pristine W(110), surface W atom (bonded to 10 W, and to 2 C and Ru of the adsorbate; level with the adsorbate-free surface's top heavy atom) beside intact adsorbed (2,4-dimethylpentadienyl)(ethylcyclopentadienyl)ruthenium, adsorption density 0.88 nm⁻²
functional: r2SCAN ΔSCF on r2SCAN+rVV10 geometries
remark: its lab check passed, but had no case like this; partly dissociated, with a bond stretched by over 18%
core-level W 4f7/2 binding energy (from the Fermi level, calibrated to one measured line): 31.27 eV
core-level W 4f7/2 binding-energy shift (relative to the substrate's own line): -0.13 eV
initial-state part of the W 4f7/2 shift (relative to the substrate's own line): -0.01 eV
final-state (screening) part of the W 4f7/2 shift (relative to the substrate's own line): -0.12 eV

amorphous Al2O3 between W(110) electrodes, W atom (bonded to 2 O at 2.18 to 2.45 Å and 8 W at 2.72 to 3.19 Å; in the electrode's outer plane) in a stack
functional: PBEsol ΔSCF on r2SCAN geometries
remark: atoms' shifts narrowly missed their lab check; one small model of the interface; the stack has a lower, rebuilt form
core-level W 4f7/2 binding energy (from the Fermi level, calibrated to one measured line): 31.37 eV
core-level W 4f binding-energy shift (relative to the mean line inside the electrode): 0.22 eV
initial-state part of the W 4f shift (relative to the mean line inside the electrode): 0.36 eV
final-state (screening) part of the W 4f shift (relative to the mean line inside the electrode): -0.14 eV

Ge(100)-(2×1), with one SH and one H on each dimer, and every SH on the same side of the row, W atom (in F5W; bonded to 5 F, and to S of the surface) of the adsorbed product of the step S-H* + WF6 → S-WF5* + HF, coverage 0.78 per nm²
functional: HSE06 ΔSCF on r2SCAN+rVV10 geometries
remark: its lab check passed, but had no case like this; its calibration, in a metal, may not carry over; the product may have lower forms; less sure, as electrons probably drifted into a level that the hole pulls down; functionals disagree widely; less sure for a transition metal in a compound
core-level W 4f7/2 binding energy (from the vacuum level of the adsorbate-free surface, calibrated to one measured line): 40.88 eV